Computed values

[r2SCAN] amorphous InGaZnO4 with a low mass density of 5.53 g cm⁻³, Zn atom (bonded to 5 O; 3.65 Å from the defect) at an O vacancy holding one H (charge +1; as H on metal; the missing O was bonded to 3 In and 1 Zn; nearest metals In at 1.8 Å, In at 2.5 Å, In at 2.8 Å, In at 2.9 Å and Zn at 3.0 Å) (remark: not checked against measurements; a learned potential made the glass; without the cell's charged background, about 0.2 eV higher per unit of positive charge; with the core hole its sign may differ): ΔEB(Zn 1s, initial state) with respect to the pristine-film Zn average = -0.12 eV, initial-state Zn 1s core-level binding energy shift relative to the same atom in the defect-free structure = 0.05 eV